Computed values

Q: What does PET-OMAD-S (machine-learned potential) give for LiIn2S3I in Cm, No. 8?
A: The B0 is 24 GPa.

Q: What does r²SCAN give for CoNi2Si4 in R-3m, No. 166 (on the lattice of PtNi2Si4)?
A: The B0 is 126 GPa.

Task: estimate the GGA-PBEsol result for CsGeO6Cl in P312, No. 149.
Answer: B0 66 GPa

Q: What does GGA-PBEsol give for CaInBr6 in Fm-3m, No. 225?
A: The B0 is 23 GPa.